We ran r²SCAN+rVV10 on the band of the rock of CH3 bonded to C (mixed with the wag of CH2 bonded to C and Zn; C-C stretch of CH3 bonded to C; the lower in wavenumber of 2 such; one mode per cell) at the reacting site after the step O-SiMe3* + ZnEt2 → O-ZnEt* + SiMe3Et (earlier: SiMe3(NMe2) binds at O-H and loses NMe2 as HNMe2) on α-cristobalite SiO₂(101) surface with 4.9 single silanol groups per nm² (A_cell = 1.6 nm²) (remark: such values missed their lab check in r2SCAN+rVV10; the product may have lower forms) and found that its harmonic normal-mode frequency is 970 cm^-1 and its harmonic freq. (deuterated, H → D) is 717 cm^-1. When the band of the antisymmetric N-H stretch of weakly hydrogen-bonded NH2 bonded to Si (one mode per cell) at the reacting site after the step Ru(chd)(CO)3 → Ru(chd)(CO)2* + CO (chd = 1,3-cyclohexadiene) on (0001) face of beta-Si₃N₄ carrying 6.0 NH₂ sites and 6.0 NH sites per nm² (A_cell = 1.5 nm²) is calculated with PBEsol (remark: such values missed their lab check in r2SCAN+rVV10; the product may have lower forms), the harmonic normal-mode frequency is 3511 cm^-1. When the band of the antisymmetric Si-Cl stretch of Cl bonded to Si (one mode per cell) at the reacting site after the step SiCl4 → SiCl3* + Cl* on bare monoclinic HfO₂ (1̄11) slab (A_cell = 1.3 nm²) is calculated with PBEsol (remark: such values missed their lab check in r2SCAN+rVV10; the product may have lower forms), the harmonic normal-mode frequency is 609 cm^-1. We ran PBEsol on the band of the symmetric Mo-O stretch of O bonded to two Al and Mo (mixed with the skeletal bend at Al bonded to six O; bend of OH bonded to two Al; one mode per cell) at the reacting site before the step O-H* + (O)2MoF4* → (O)3MoF3* + HF (earlier: MoF6 binds at O-H and loses F as HF, then the grafted group loses F as HF to another O-H) on surface-hydroxylated α-Al₂O₃(0001) with bridge-bonded OH at an areal density of 15.3 nm⁻² (A_cell = 1.4 nm²) (remark: such values missed their lab check in r2SCAN+rVV10) and found that its harmonic normal-mode frequency is 801 cm^-1. We ran rev-vdW-DF2 on the band of the symmetric Ru-Ti stretch of Ti bonded to two Cl and four Ru (mixed with the symmetric Ti-Cl stretch of Cl bonded to Ru and Ti; one mode per cell) at the reacting site after the step TiCl3* → TiCl2* + Cl* (earlier: TiCl4 dissociates at its bond to Cl) on pristine Ru(0001) slab (A_cell = 1.0 nm²) (remark: such values missed their lab check in r2SCAN+rVV10; the product may have lower forms) and found that its harmonic normal-mode frequency is 308 cm^-1. We ran PBEsol on the band of the antisymmetric deformation of CH3 bonded to C (mixed with the umbrella of CH3 bonded to C; the lower in wavenumber of 2 such; one mode per cell) at the reacting site before the step Et* + H* → C2H6 (earlier: C2H6 dissociates at a bond to H) on pristine Rh(111) slab (A_cell = 1.0 nm²) (remark: such values missed their lab check in r2SCAN+rVV10) and found that its harmonic normal-mode frequency is 1266 cm^-1. We ran r²SCAN+rVV10 on the band of the scissor of NH2 bonded to two Mo (2 modes per cell) at the reacting site after the step N2H4 → NH2* + NH2* (N2H4 dissociates at its N-N bond) on bare Mo(110) (1.1 nm² cell) (remark: such values missed their lab check in r2SCAN+rVV10; the product may have lower forms) and found that its intensity-weighted average harmonic wavenumber is 1535 cm^-1 and its harmonic freq. (deuterated, H → D) is 1131 cm^-1. When the P_N-Fᵢ complex in wurtzite gallium nitride (charge +3, C1 symmetry, local vibrational mode: the 3rd highest of 5, mainly a stretch of Ga-P, in a phonon gap) is calculated with r2SCAN (remark: its lab check passed, but had no case like this; the structure may be metastable in r2SCAN), the mode frequency (harmonic) is 471 cm^-1. We ran r²SCAN+rVV10 on the band of the bend of SiH bonded to Ge and two Si (mixed with the bend of SiH bonded to three Si; 3 modes per cell) beside the reacting site before the step SiH2Cl2(g) → SiHCl2* + H* (at two bonded surface atoms (bare Ge and bare Ge)) on otherwise hydrogen-covered silicon (110) face (A_cell = 1.3 nm²) and found that its intensity-weighted average harmonic wavenumber is 629 cm^-1 and its harmonic freq. (deuterated, H → D) is 471 cm^-1. We ran r²SCAN+rVV10 on the band of the symmetric Si-C stretch of CH3 bonded to Si (one mode per cell) at the reacting site after the step SiMe3(NMe2) → SiMe3* + NMe2* on bare GaAs(110) surface with no adsorbates (A_cell = 1.4 nm²) (remark: the product may have lower forms) and found that its harmonic normal-mode frequency is 625 cm^-1 and its harmonic freq. (deuterated, H → D) is 560 cm^-1. When the Mg_In-O_P complex in zincblende indium phosphide (F4̄3m, No. 216) (charge 0, C3v symmetry, local vibrational mode: the 3rd highest of 4, shared by the defect's Mg and O, in a phonon gap) is calculated with r2SCAN (remark: its lab check passed, but had no case like this), the mode frequency (harmonic) is 214 cm^-1, the harmonic wavenumber for a supercell of 64 lattice sites with single-k-point sampling is 216 cm^-1, the ω_harm (¹⁶O→¹⁸O at defect O) is 213 cm^-1 and the harmonic vibrational wavenumber after ²⁴Mg → ²⁶Mg substitution of the defect Mg atom is 210 cm^-1. When the Si_Al-Te_As complex in zincblende aluminum arsenide (F4̄3m, No. 216) (charge 0, C3v symmetry, local vibrational mode: the 2nd highest of 3, mostly of atoms other than the defect's Si, 2-fold degenerate, in a phonon gap) is calculated with PBEsol at r²SCAN's lattice (remark: its lab check passed, but had no case like this), the harmonic wavenumber for a supercell of 64 lattice sites with single-k-point sampling is 304 cm^-1. We ran r²SCAN+rVV10 on the band of the bend of OH bonded to Ga and W (mixed with the symmetric Ga-O stretch of OH bonded to Ga and W; the 2nd highest in wavenumber of 3 such; one mode per cell) at the reacting site after the step O-WF5* + H2O → O-WF4(OH)* + HF (earlier: WF6 binds at O-H and loses F as HF) on OH-terminated amorphous InGaZnO₄ (6.9 OH nm⁻²) (A_cell = 1.2 nm²) (remark: such values missed their lab check in r2SCAN+rVV10; one small patch, and a learned potential made the glass; the product may have lower forms) and found that its harmonic normal-mode frequency is 702 cm^-1. When the band of the O-H stretch of weakly hydrogen-bonded OH bonded to Si (one mode per cell) at the reacting site after the step O-H* + Hf(NMe2)4 → O-Hf(NMe2)3* + HNMe2 on 4H-SiC(0001), with one OH on each top Si atom (1.0 nm² cell) is calculated with rev-vdW-DF2 (remark: an idealized termination; the product may have lower forms), the harmonic normal-mode frequency is 3574 cm^-1. We ran r2SCAN on the Hf_Y-Si_Y complex in cubic yttrium oxide (charge -2, C1 symmetry, further mode above the host's phonon bands: the 2nd highest of 2, largest on an O with 3 Y as neighbours) and found that its mode frequency (harmonic) is 644 cm^-1. We ran r2SCAN on the As_C-Cᵢ complex in diamond (carbon) (charge -1, Cs symmetry, local vibrational mode: the 3rd highest of 5 found about its light atoms, mostly of atoms other than the defect's C) (remark: the defect has a further local mode, which wasn't calculated) and found that its mode frequency (harmonic) is 1459 cm^-1 and its harmonic LVM frequency ω with ¹³C instead of ¹²C at one neighbour 1.33 Å from the defect C atom is 1448 cm^-1.